| Formula | Space group | Method | Result |
|---|---|---|---|
| Ga4TeSe2S | Cm, #8 | MACE-MPA-0+D3(BJ) (machine-learned potential) | G_VRH 19.46 GPa; E_VRH 48.63 GPa; highest Γ-point phonon frequency of the simulation cell 291.1 cm-1; ΔE_mix vs. Cm Ga4Se3S and Cm Ga4Te3S 8.001 meV/atom; ν_VRH 0.249 |
| Sn2GeSi9 | P31m, #157 | DFT-PBEsol | G_VRH 46.80 GPa; E_VRH 117.1 GPa; highest Γ-point phonon frequency of the simulation cell 462.1 cm-1; ΔE_mix vs. P3m1 SnSi3 and P3m1 GeSi3 -3.023 meV/atom; ν_VRH 0.251; H_V (empirical estimate) 7.067 GPa |
| CsRb3As4O8 | Pm, #6 | MACE-MPA-0+D3(BJ) (machine-learned potential) | G_VRH 9.58 GPa; E_VRH 25.09 GPa; highest Γ-point phonon frequency of the simulation cell 802.1 cm-1; ΔE_mix vs. Pbcm RbAsO2 and Pbcm CsAsO2 5.706 meV/atom; ν_VRH 0.310; v_L (polycrystal) 2.890 km s⁻¹ |
| Mg2CdCl6 | P-31m, #162 | PBE+D3(BJ) | G_VRH 11.30 GPa; E_VRH 28.82 GPa; highest Γ-point phonon frequency of the simulation cell 312.6 cm-1; ΔE_mix vs. P-3m1 MgCl2 and P-3m1 CdCl2 7.227 meV/atom; ν_VRH 0.275 |
| In3Al3P3Sb2As | P31m, #157 | PET-OMat-S (machine-learned potential) | G_VRH 27.21 GPa; E_VRH 69.78 GPa; highest Γ-point phonon frequency of the simulation cell 335.5 cm-1; ΔE_mix vs. P3m1 InAlPAs and P3m1 InAlPSb 1.865 meV/atom |
| Cd4HfSnO8 | P2/m, #10 | MACE-MPA-0 (machine-learned potential) | G_VRH 43.48 GPa; E_VRH 117.5 GPa; highest Γ-point phonon frequency of the simulation cell 617.7 cm-1; ΔE_mix vs. Pbam Cd2SnO4 and Pbam Cd2HfO4 6.956 meV/atom |
| Ba3CaTi4O12 | Im-3m, #229 | SevenNet-0 (machine-learned potential) | G_VRH 92.64 GPa; E_VRH 233.7 GPa; highest Γ-point phonon frequency of the simulation cell 709.2 cm-1 |
| Ti8C3N | C222, #21 | MACE-MPA-0 (machine-learned potential) | G_VRH 95.36 GPa; E_VRH 240.2 GPa; highest Γ-point phonon frequency of the simulation cell 603.8 cm-1; ΔE_mix vs. I41/amd Ti2N and I41/amd Ti2C 5.247 meV/atom |
| Si5Ge3 | P-43m, #215 | Tersoff (force field) | G_VRH 55.52 GPa; E_VRH 137.9 GPa; alloy formation energy referenced to the Fd-3m phases of germanium and silicon 7.872 meV/atom; ν_VRH 0.242; H_V (empirical estimate) 8.384 GPa; v_L (polycrystal) 6.778 km s⁻¹ |
| CsRbSb2O6 | Fm-3m | SevenNet-0 (machine-learned potential) | G_VRH 86.94 GPa; E_VRH 208.7 GPa; highest Γ-point phonon frequency of the simulation cell 660.2 cm-1; ΔE_mix vs. Pm-3m CsSbO3 and Pm-3m RbSbO3 6.726 meV/atom; ν_VRH 0.200; v_L (polycrystal) 5.962 km s⁻¹ |
| Cd4ZnHg3Se8 | Cm | PET-MAD-S 1.6 (machine-learned potential) | G_VRH 15.59 GPa; E_VRH 42.25 GPa; highest Γ-point phonon frequency of the simulation cell 194.4 cm-1; ΔE_mix vs. Pmn21 CdHgSe2 and Pmn21 CdZnSe2 3.370 meV/atom |
| In2TeSe | R3m, #160 | MACE-MPA-0+D3(BJ) (machine-learned potential) | G_VRH 10.92 GPa; E_VRH 27.93 GPa; elastic stiffness c11 49.67 GPa; elastic stiffness c12 17.64 GPa; elastic stiffness c13 9.43 GPa; elastic stiffness c33 27.59 GPa |